Simulation summary

Crystal; Symmetry; Method; Volume per atom [Å³ per atom]
Rb2SnBi; Pbcm, no. 57; r2SCAN+rVV10; 39.8
ScNi4Zn; F-43m; r2SCAN; 12.5